Calculated properties

rhombohedral lead cadmium selenide (PbCdSe2) (space group R-3m) was studied in DFT (PBEsol) (remark: doubtful), where its static k value equals 65.

Within DFT (PBEsol), orthorhombic K2Li2TeS (space group Imma) is found to have a static k value of 11.

ZrCoP (space group F-43m) was studied in DFT (PBEsol), where its static k value equals 26.

HgZn2S3 (space group P3m1) was studied in DFT (PBEsol) (remark: doubtful), where its static k value equals 13.

Within DFT (PBEsol), tetragonal indium scandium nitride (InScN2) (space group P-4m2) is found to have a static k value of 12.